Computed values

Crystal & Space group & System & Theory & Orientationally averaged κph at T = 300 K from the BTE with MLIP force constants [W/m·K] & Largest eigenvalue of the κl tensor at 300 K (MLIP + BTE) [W/m·K] & min. principal κL (300 K, BTE, MLIP) [W/m·K] & Lattice thermal conductivity anisotropy ratio κ_max/κ_min at 300 K (BTE, machine-learned potential) & Isotopically pure mean κL at 300 K (MLIP, BTE) [W/m·K] & Mean frequency-normalised phonon linewidth at 300 K from MLIP-based Boltzmann transport [%] \\
\hline
AgInHfS4 & Imma & temperature: 300 & Boltzmann equation in PET-MAD, on a structure that the potential relaxed and DFT didn't & 1.42 & 1.82 & 1.08 & 1.69 & 1.43 & 4.4 \\